Simulation summary

At the r2SCAN level, intermetallic IrIn2 in P4/mmm shows a DOS near EF (about ±0.2 eV) of 0.268 states/eV per atom, an average band velocity magnitude at EF of 8.613 10⁵ m/s, a Drude plasma energy ħω_p averaged over directions of 5.163 eV, a Drude ħω_p (ab-plane component) of 4.896 eV, an intraband plasma frequency ωp (E ∥ c) of 5.660 eV and a directionally averaged resistivity–mean free path product of 16.64 10⁻¹⁶ Ω m².
According to rev-vdW-DF2, Y2Zr2Ag in I4/mmm has a DOS near EF (about ±0.2 eV) of 1.245 states/eV per atom.
According to PBEsol, In2B2PSb3 in P3m1 has a DOS near EF (about ±0.2 eV) of 0.196 states/eV per atom, a polycrystalline shear modulus in the Voigt-Reuss-Hill approximation of 27.73 GPa, a Young's modulus (Voigt–Reuss–Hill average) of 72.93 GPa, an elastic constant C11 of 94.21 GPa, an elastic constant C12 of 38.96 GPa and an elastic constant C13 of 48.75 GPa.
At the HSE06 level, CuTl2PSe2 in I-4m2 shows a DOS near EF (about ±0.2 eV) of 0.031 states/eV per atom.
According to r2SCAN, intermetallic Cu2IrHg in P4/mmm (on the lattice of Cu2IrZn) has a DOS near EF (about ±0.2 eV) of 0.466 states/eV per atom and an average band velocity magnitude at EF of 5.367 10⁵ m/s.
At the LDA level, the tungsten vanadium carbide WVC2 in Amm2 shows a DOS near EF (about ±0.2 eV) of 0.730 states/eV per atom.
According to PBEsol, MgYIr2Ga2 in P-3m1 (-1% biaxial strain in the (0001) plane) has a DOS near EF (about ±0.2 eV) of 0.291 states/eV per atom, an energy difference ΔE with respect to the unstrained lattice of 2.982 meV atom⁻¹ and a direction-averaged in-plane stress σip (positive for tension) of -2.898 GPa.
According to PBEsol, the lanthanum yttrium gallium silicide LaYGa2Si2 in P-3m1 (on the lattice of LaYGa2Al2) has a DOS near EF (about ±0.2 eV) of 0.338 states/eV per atom, a Drude plasma energy ħω_p averaged over directions of 3.298 eV, a Drude ħω_p (ab-plane component) of 3.490 eV, an intraband plasma frequency ωp (E ∥ c) of 2.876 eV, a directionally averaged resistivity–mean free path product of 25.49 10⁻¹⁶ Ω m² and a resistivity–mean free path product in the basal plane of 23.59 10⁻¹⁶ Ω m².
According to LDA (VWN), intermetallic NbFePtPd in I-4m2 has a DOS near EF (about ±0.2 eV) of 1.178 states/eV per atom, an average band velocity magnitude at EF of 2.297 10⁵ m/s, an electron spin polarization in an energy window around EF of -68.32 % and a maximum local spin moment of 2.122 μ_B.
According to rVV10, NiAs-type TiSe in P6_3/mmc (-2% biaxial strain in the (11-20) plane) has a DOS near EF (about ±0.2 eV) of 0.711 states/eV per atom, an energy difference ΔE with respect to the unstrained lattice of 8.469 meV atom⁻¹ and a direction-averaged in-plane stress σip (positive for tension) of -3.863 GPa.
According to PBEsol, the copper platinum silicide CuPt2Si in C2/m has a DOS near EF (about ±0.2 eV) of 0.271 states/eV per atom.
According to LDA, intermetallic Nb3IrNi2 in P4/mmm (on the lattice of Nb3IrPt2) has a DOS near EF (about ±0.2 eV) of 1.010 states/eV per atom.
According to AM05, intermetallic MgY2Li in P4mm has a DOS near EF (about ±0.2 eV) of 1.224 states/eV per atom and an average band velocity magnitude at EF of 2.188 10⁵ m/s.
According to r2SCAN+D3(BJ), Pd3TeSe5 in P3m1 has a DOS near EF (about ±0.2 eV) of 0.424 states/eV per atom.
At the LDA level, the lanthanum scandium platinum germanide LaScPt2Ge2 in P-3m1 shows a DOS near EF (about ±0.2 eV) of 0.384 states/eV per atom.
According to LDA, intermetallic BaSrZn in P4/mmm (on the lattice of BaCaZn) has a DOS near EF (about ±0.2 eV) of 0.863 states/eV per atom.
At the LDA level, Ti2Sn in P63/mmc (remark: doubtful: the average over energy may be far from the value at the Fermi level itself, and can even change the other way) shows a DOS near EF (about ±0.2 eV) of 0.592 states/eV per atom.
According to LDA, CrPt2Ni2 in C2/m (on the lattice of WPt2Ni2) has a DOS near EF (about ±0.2 eV) of 1.312 states/eV per atom, an electron spin polarization in an energy window around EF of 21.71 % and a maximum local spin moment of 0.983 μ_B.
According to LDA, Na2PdO2 in R-3m has a DOS near EF (about ±0.2 eV) of 0.604 states/eV per atom.
At the r2SCAN level, intermetallic NbPd2Zn3 in P4mm shows a DOS near EF (about ±0.2 eV) of 0.461 states/eV per atom.
According to LDA, the titanium tantalum gallium nitride Ti3TaGa2N2 in P3m1 has a DOS near EF (about ±0.2 eV) of 0.468 states/eV per atom.
According to LAK, CuAl2-type FeGe2 (+0.8% biaxial strain in the (110) plane) has a DOS near EF (about ±0.2 eV) of 0.323 states/eV per atom, an electron spin polarization in an energy window around EF of 17.14 % and a maximum local spin moment of 2.326 μ_B. Experimentally, unstrained FeGe2 (I4/mcm) has an ordered moment of 1 μB (for Fe, 4.2 K, approximate).
At the HSE06 level, intermetallic Co2In3 in P-3m1 shows a DOS near EF (about ±0.2 eV) of 0.296 states/eV per atom, an electron spin polarization in an energy window around EF of 10.15 % and a maximum local spin moment of 1.980 μ_B.
According to r2SCAN+rVV10, intermetallic VAg3 in Pm-3m (on the lattice of VPd3) has a DOS near EF (about ±0.2 eV) of 0.468 states/eV per atom, an average band velocity magnitude at EF of 4.153 10⁵ m/s, an electron spin polarization in an energy window around EF of 8.23 % and a maximum local spin moment of 2.791 μ_B.
At the GAM level, intermetallic Ca4Pt in P2/m shows a DOS near EF (about ±0.2 eV) of 0.716 states/eV per atom.
According to WC, intermetallic Mg2AgZn2Hg in C2/m (+2.25% biaxial strain in the (001) plane, other dimensions held) has a DOS near EF (about ±0.2 eV) of 0.282 states/eV per atom.
At the WC level, intermetallic Nb3W4Mo in P4/mmm shows a DOS near EF (about ±0.2 eV) of 0.490 states/eV per atom.
At the LDA level, the tin lead silicide SnPb5Si2 in Amm2 shows a DOS near EF (about ±0.2 eV) of 0.228 states/eV per atom.
According to LDA, L12 AgPt3 (+1.6% biaxial strain in the (001) plane) has a DOS near EF (about ±0.2 eV) of 0.891 states/eV per atom, an average band velocity magnitude at EF of 4.352 10⁵ m/s, an energy difference ΔE with respect to the unstrained lattice of 3.951 meV atom⁻¹ and a direction-averaged in-plane stress σip (positive for tension) of 2.471 GPa.
According to rVV10, intermetallic W3Rh5 in Amm2 (remark: doubtful: the average over energy may be far from the value at the Fermi level itself, and can even change the other way) has a DOS near EF (about ±0.2 eV) of 0.883 states/eV per atom.
According to LDA, intermetallic Mn3Pb in Fm-3m (remark: not the ground state) has a DOS near EF (about ±0.2 eV) of 1.581 states/eV per atom, an average band velocity magnitude at EF of 1.992 10⁵ m/s, an electron spin polarization in an energy window around EF of -50.40 % and a maximum local spin moment of 3.238 μ_B.
At the HSE06 level, intermetallic MgAgAl in Cmcm (on the lattice of MgCuAl) shows a DOS near EF (about ±0.2 eV) of 0.257 states/eV per atom.